We ran Boltzmann equation in r2SCAN+rVV10 on AgAsIn2Te2 (I-4m2) and found that its Wigner coherence term as a fraction of the total lattice thermal conductivity at 300 K (r2SCAN, Boltzmann transport) is 4.00 %, its maximum-to-minimum directional phonon thermal conductivity ratio at 300 K from vdW-corrected r²SCAN is 1.8, its minimum over directions of the lattice thermal conductivity (LTC) at 300 K using r²SCAN with a dispersion correction is 1.28 W m⁻¹ K⁻¹, its mean relative phonon linewidth at 300 K (dispersion-corrected r2SCAN) is 4.7 % and its lattice thermal conductivity (κxx + κyy + κzz)/3 at 300 K (r2SCAN, BTE) is 1.97 W m⁻¹ K⁻¹. When Ba2GaPrSe5 (Cmc21) is calculated with r2SCAN+rVV10 (remark: 4f moments left out), the magnetic moment per atom is 0.00 μB/atom.